Simulation summary

| crystal | symmetry | system | functional | result |
|---|---|---|---|---|
| Au<sub>5</sub>Sc | No. 216 | - | SCAN | mean density of states in a window of roughly ±0.2 eV centred on E<sub>F</sub> 0.512 states/eV per atom |
| fluorite-type cobalt disilicide | No. 225 | -2% uniaxial strain along [111] | LAK | mean density of states in a window of roughly ±0.2 eV centred on E<sub>F</sub> 0.326 states/eV per atom; mean carrier speed at the Fermi energy 7.696 10⁵ m/s; elastic strain energy 4.201 meV atom⁻¹; uniaxial stress (tension positive) -5.303 GPa |